HSE06 on r2SCAN+rVV10 geometries run on a free-standing (100) film of 6 cation layers cut from polar orthorhombic (Pca21) HfO2, polar axis c, bare (remark: this method missed its lab check; the k-mesh can miss a band edge) finished: ionization energy from the bulk VBM averaged over both surfaces = 8.79 eV
HSE06 on r2SCAN+rVV10 geometries run on free-standing ZrO2 slab (parent phase: tetragonal P42/nmc, orientation: (112), cation layers: 8), indexed on a 3.6 × 3.6 × 5.2 Å cell, with 1 × (O added as a peroxide) on each face per 37 Å² cell (remark: this method missed its lab check; the k-mesh can miss a band edge) finished: ionization energy from the bulk VBM averaged over both surfaces = 8.17 eV